Q: What does DFT (PBEsol) give for ReSi₄V (C2/m)?
A: The lowest zone-centre optic mode frequency (negative when imaginary) is 172.4 cm^-1.